Calculated properties

## ordered Hf₀.₅Zr₀.₅O₂ (No. 7), Al_Zr–W_Hf center, polar orthorhombic phase, Hf and Zr in alternate (001) planes, charge -1, spin 1, about C1 symmetry, nucleus: Zr with 7 O at 2.04 to 2.28 Å, 3.46 Å from the atom with the most spin
DFT-HSE06 results
remark: hardly checked against measurements for such a metal; the isotropic part lacks core polarization
axial ⁹¹Zr hyperfine coupling b (A∥ = a + 2b): -0.36 MHz